Within DFT (PBEsol), Se_Br in HfTiBr6 (P-31m) (16.7% Se doping) is found to have an average DOS within approximately ±0.4 eV of the Fermi level of 0.268 states/eV per atom, a total magnetic moment per cell of 0.000 μ_B and a highest spin moment of any atom of 0.000 μ_B.
The (001) surface of NbCuTe2 (P21/m) (6.9 Å film) was studied in HISS, where its theoretical electronic band gap equals 0.00 eV.
Co substituting for Ni in Hf3Fe2Ni (P4/mmm) (1 in 4) was studied in r2SCAN meta-GGA, where its substitutional energy equals 0.22 eV.
the MgAu6Zn5 (001) surface (Immm) (6.6 Å slab) was studied in r²SCAN+SOC, where its work function φ equals 4.68 eV.